Calculated properties

Q³ α-cristobalite SiO2(101) surface (4.9 SiOH nm⁻²), band of the O-H stretch of hydrogen-bonded OH bonded to Si (the lower in wavenumber of 2 such; one mode per cell) at the reacting site after the step Hf-O-H* + AlMe3 → Hf-O-AlMe2* + CH4 (earlier: HfCl4 binds at O-H and loses Cl as HCl, then H2O replaces the grafted group's Cl with OH, releasing HCl (three times)), 1.6 nm² cell | GGA-PBEsol (remark: not checked against measurements; the product may have lower forms; rough, from few k-points) | I_IR per cell (in-plane, x + y): 1400 km/mol
Si(001)-(2×1):H surface, band of the bend of SiH bonded to two Si and Sn (the higher in wavenumber of 2 such; one mode per cell) at the reacting site after the step H* + H* → H2(g) (at neighbouring atoms of two dimers in one row (Si-H and Sn-H)), 2.4 nm² cell | GGA-PBEsol (remark: not checked against measurements; the product may have lower forms; rough, from few k-points) | I_IR per cell (in-plane, x + y): 380 km/mol